With HSE06, we obtain for the (100) surface plane of ScAgSe2 (space group P212121, No. 19) (7.9 Å thick layer) a γ_surf of 0.4 J m-2.
With r2SCAN, we obtain for ordered Sr0.5Ca0.5LaAgTe3 (space group Pm, No. 6) a mass density of 5.826 g/cm3, a ⟨d_NN⟩ of 3.041 angstrom, an a-axis lattice constant of 9.235 angstrom, a lattice parameter b of 4.409 angstrom, a c of 9.925 angstrom and a conventional unit cell angle β of 102.0 deg.
With LDA, we obtain for Li2OsCl6 (space group R-3, No. 148) (remark: doubtful: it includes the strain energy of another functional's geometry) an enthalpy of formation of -1.2 eV per atom.
With PBEsol+SOC, we obtain for a neutral vacancy on the O sublattice (VO) (6-fold site) in Ba3Y2MoO9 (space group P-3m1, No. 164) (30-atom host supercell) a total spin moment per cell of 1.994 Bohr magnetons, a maximum local spin moment of 0.514 Bohr magnetons and a largest absolute orbital contribution to an atom's magnetic moment of 0.050 Bohr magnetons.
With HSE06, we obtain for P incorporated on the Sb sublattice (PSb) in Sb2Se2Te (space group R-3m, No. 166) (substitution level 1/14) a calculated largest gap near E_F of 0.956 eV and a calculated energy separation between the highest filled and lowest empty states of 0.956 eV.
Calculations on a neutral vacancy on the Ni sublattice (VNi) (4-fold site) in HfNi7As2 (space group I4/mmm, No. 139) (relative to the pure elements, supercell of 50 atoms) with r2SCAN yield a defect formation enthalpy ΔH_f of 0.0 eV.
Calculations on Ag3ZnIn3 (space group P63/mmc, No. 194) with r2SCAN+D3(BJ)-ATM yield an enthalpy of formation of 0.0 eV per atom.
With PBEsol, we obtain for a neutral vacancy on the vanadium sublattice (v_V) (next to 4 Co and 4 V) in V5Co (space group Cmmm, No. 65) (36-atom supercell, Co-rich conditions) a defect formation enthalpy ΔH_f of 2.6 eV.
With LDA, we obtain for the (100) surface of Pt2Pd2Ni5 (space group C2/m) (10.4 Å film) a magnetization M of 0.5 μB per atom.
With PBEsol, we obtain for the (100) surface of GaAlAs2 (space group Imm2) (3.7 Å film) (remark: doubtful) a mean density of states in a window of roughly ±0.2 eV centred on E_F of 0.353 states/eV per atom.
Calculations on Pd incorporated on the Ru sublattice (PdRu) (site 1 of 2) in Hf5Ru3 (space group P4/mmm, No. 123) (substitution level 1/12) with PET-OMAD-S (machine-learned potential) yield a substitution energy of -0.1 eV.
With PBEsol, we obtain for Al2SiSe (space group I-42d, No. 122) a B_0 of 63 GPa.